Within PBE+D3, In2GaAl2Sb5 (space group R3m) is found to have a V/N of 32.3 Å3/atom.